{"formula": "InGa2", "sg": "Fd-3m", "xc": "MS-B86bl", "cell volume per atom [Å^3/atom]": 20.9}